compound & space group & method & result \\
\hline
Mg8Ir2Zn & No. 12 & r2SCAN & mean Bader basin volume (Mg) 7.1 Å³; mean Bader basin volume (Ir) 50.4 Å³; mean Bader basin volume (Zn) 42.1 Å³ \\
CaScSn2 & No. 38 & r2SCAN & absorption of a small sphere in water (400 to 700 nm) 13 μm²/μm³; absorption of a small sphere in water (700 to 1350 nm) 7.3 μm²/μm³ \\
MgRuTaO6 & No. 102 & r2SCAN & field gradient Vzz (Mg) 0.41 ×10²¹ V/m²; field gradient's asymmetry (Mg) 0.84; quadrupole coupling size (Mg) 1.99 MHz; highest NQR line (Mg) 0.540 MHz; field gradient Vzz (Ru) -0.70 ×10²¹ V/m²; field gradient's asymmetry (Ru) 0.31 \\
CaCdSbI & No. 166 & r2SCAN+rVV10 & energy above hull 9 meV/atom; cohesive energy 2.99 eV/atom; density 5.01 g/cm³; formation energy with spin-orbit coupling -1.038 eV/atom \\
RbH3P2O6 & P-1 & r2SCAN shifted to the HSE06 gap & onset of direct absorption at 1 per μm 7.44 eV; calculated onset above band gap 0.10 eV; onset of direct absorption at 10 per μm 7.80 eV; direct absorption at 589 nm 0.00 per μm; efficiency of an ideal solar cell 0.5 μm thick by direct absorption 0.0 % \\
C13H9N3O6S4 & No. 2 & r2SCAN+rVV10 & formation energy 0.0 eV/atom \\
Y2ScGa9 & P4/mmm & r2SCAN & states at the Fermi level per eV per atom of its element (Y 4d) 0.45; states at the Fermi level per eV per atom of its element (Sc 3d) 0.58; states at the Fermi level per eV per atom of its element (Ga 4s) 0.11; states at the Fermi level per eV per atom of its element (Ga 4p) 0.26 \\
ordered Ta0.5Nb0.5Ir3 & No. 123 & r2SCAN & states at the Fermi level per eV per atom of its element (Ta 5d) 0.11; states at the Fermi level per eV per atom of its element (Nb 4d) 0.14; states at the Fermi level per eV per atom of its element (Ir 5d) 0.30 \\